First-principles data

Ba3SrCu2O4Se2 (I4mm)
functional: LDA
remark: doubtful: it includes the strain energy of another functional's geometry
energy of mixing from Ba2CuO2Se and Sr2CuO2Se in the P4/mmm structure: 5.252 meV/atom